Simulation summary

Formula  Space group  Case  Functional  Remark  Result
Sn2Sb2O5  P-3m1, no. 164  on the lattice of Ge2Sb2O5  HSEsol  -  calculated bandgap 0.00 eV
B1 neodymium monosulfide  -  +2.4% uniaxial strain along [001], other dimensions held  PBE  without LO-TO splitting  highest Γ-point phonon frequency 240 cm-1